Simulation summary

Task: estimate the r2SCAN result for H at an interstitial site in amorphous InGaZnO4 formed by cooling at 270 K/ps (168-atom sample no. 7, Fermi level at the conduction band minimum, against ½H2) (remark: a learned potential made the glass; not checked against measurements; includes a lasting rearrangement of the glass).
Answer: lowest formation energy over all sites for a hydroxyl next to two trapped electrons at charge -1 0.53 eV